With r²SCAN ΔSCF on r²SCAN+rVV10 geometries, we obtain for a surface Hf atom (bonded to 5 F and O, and to Cl of the adsorbate; 1.8 Å below the adsorbate-free surface's top heavy atom) beside intact adsorbed ZrCl4 on amorphous HfO2 surface with F at an areal density of 6.7 atoms/nm² (coverage 0.84 per nm²) (remark: its lab check passed, but had no case like this; one small patch, and a learned potential made the glass; the surface is metastable, as it has a lower form; its calibration, in a metal, may not carry over; a bond of the surface opens; less sure for a transition metal in a compound) a Hf 4f7/2 core ionization energy (relative to the vacuum level of the surface with no adsorbate, calibrated using one experimental peak) of 23.09 eV.
With r²SCAN ΔSCF on r²SCAN+rVV10 geometries, we obtain for a Hf atom (bonded to 4 N, and to 2 Si of the surface) of intact adsorbed Hf(NEtMe)4 on clean (100) surface of silicon with p(2×2) ordering of buckled dimers (coverage 0.42 per nm²) (remark: its lab check passed, but had no case like this; its calibration, in a metal, may not carry over; less sure, as electrons probably drifted into a level that the hole pulls down; less sure for a transition metal in a compound) a Hf 4f7/2 core ionization energy (relative to the vacuum level of the surface with no adsorbate, calibrated using one experimental peak) of 21.15 eV.
Calculations on a Hf atom (in C6H18HfN3; bonded to 3 N, and to 2 O of the surface) of the adsorbed product of the step O-H* + Hf(NMe2)4 → O-Hf(NMe2)3* + HNMe2 on hydroxylated w-ZnO(10-10), 3.0 OH_t + 3.0 OH_b + 3.0 H2O per nm² (coverage 0.75 per nm²) with HSE06 ΔSCF on r²SCAN+rVV10 geometries (remark: its lab check passed, but had no case like this; its calibration, in a metal, may not carry over; the product may have lower forms; less sure for a transition metal in a compound) yield a Hf 4f7/2 core ionization energy (relative to the vacuum level of the surface with no adsorbate, calibrated using one experimental peak) of 19.96 eV.